Task: estimate the HSE06 result for rhombohedral CdInSbTe (space group R3m).
Answer: net magnetization 0.00 μB per atom

Q: What does r2SCAN give for the orthorhombic HfTa3Si2(110) surface (space group Fmm2)?
A: The work function is 3.93 eV.